Simulation summary

Y2Sc3N5 (C2/m) by HSE06 → calculated band gap 1.0 eV